## Sr$_{2}$LaBiO$_{6}$ (R-3)
r2SCAN meta-GGA results
highest phonon frequency: 638 cm-1
mean phonon frequency: 263 cm-1
Debye temperature of the mean phonon frequency: 504 K
widest phonon gap: 90 cm-1
zero point energy: 48.8 meV/atom
isochoric specific heat at 298 K: 0.342 J/(g K)

## Rb3InOS2 (C2/m, #12)
r2SCAN+rVV10 results
highest phonon frequency: 498 cm-1
highest longitudinal phonon frequency at gamma: 498 cm-1

## double perovskite WCdSr2O6 (P2_1/c)
r2SCAN meta-GGA results
highest phonon frequency: 816 cm-1
mean phonon frequency: 303 cm-1
Debye temperature of the mean phonon frequency: 580 K
widest phonon gap: 83 cm-1
zero point energy: 56.3 meV/atom
isochoric specific heat at 298 K: 0.357 J/(g K)

## Tm$_{2}$OS$_{2}$ (P2$_{1}$/c)
r2SCAN meta-GGA results
highest phonon frequency: 543 cm-1
mean phonon frequency: 232 cm-1
Debye temperature of the mean phonon frequency: 445 K
widest phonon gap: 70 cm-1
zero point energy: 43.2 meV/atom
isochoric specific heat at 298 K: 0.263 J/(g K)

## LiBrO$_{4}$·3H$_{2}$O (P6$_{3}$mc)
r2SCAN+rVV10 results
highest phonon frequency: 3714 cm-1
highest longitudinal phonon frequency at gamma: 3714 cm-1
mean phonon frequency: 907 cm-1
Debye temperature of the mean phonon frequency: 1740 K
widest phonon gap: 1919 cm-1
zero point energy: 168.7 meV/atom

## orthorhombic perovskite TbCoO$_{3}$
r2SCAN+U results
highest phonon frequency: 691 cm-1
highest longitudinal phonon frequency at gamma: 691 cm-1
mean phonon frequency: 375 cm-1
Debye temperature of the mean phonon frequency: 720 K
widest phonon gap: 47 cm-1
zero point energy: 69.8 meV/atom

## Sb2Si3O9 (P63/m)
r2SCAN+rVV10 results
highest phonon frequency: 1126 cm-1
highest longitudinal phonon frequency at gamma: 1126 cm-1
mean phonon frequency: 471 cm-1
Debye temperature of the mean phonon frequency: 903 K
widest phonon gap: 150 cm-1
zero point energy: 87.5 meV/atom

## yellow-phase CsSnI$_{3}$ (Pnma)
r2SCAN+rVV10 results
highest phonon frequency: 143 cm-1
highest longitudinal phonon frequency at gamma: 143 cm-1
mean phonon frequency: 63 cm-1
Debye temperature of the mean phonon frequency: 122 K
widest phonon gap: 0 cm-1
zero point energy: 11.8 meV/atom

## Pb$_{3}$Zn$_{3}$(TeO$_{6}$)(PO$_{4}$)$_{2}$ (P321)
r2SCAN meta-GGA results
highest phonon frequency: 1110 cm-1
highest longitudinal phonon frequency at gamma: 1101 cm-1
mean phonon frequency: 381 cm-1
Debye temperature of the mean phonon frequency: 732 K
widest phonon gap: 210 cm-1
zero point energy: 70.9 meV/atom

## RbV(SO4)2 (R-3)
r2SCAN+U results
highest phonon frequency: 1279 cm-1
mean phonon frequency: 487 cm-1
Debye temperature of the mean phonon frequency: 935 K
widest phonon gap: 316 cm-1
zero point energy: 90.6 meV/atom
isochoric specific heat at 298 K: 0.595 J/(g K)

## BaSr$_{2}$CoO$_{5}$ (I4/mcm)
r2SCAN+U results
highest phonon frequency: 738 cm-1
mean phonon frequency: 265 cm-1
Debye temperature of the mean phonon frequency: 509 K
widest phonon gap: 241 cm-1
zero point energy: 49.3 meV/atom
isochoric specific heat at 298 K: 0.422 J/(g K)

## PtCrSnO$_{6}$ (P4$_{2}$nm)
r2SCAN meta-GGA results
remark: may be too low, without LO-TO splitting
highest phonon frequency: 768 cm-1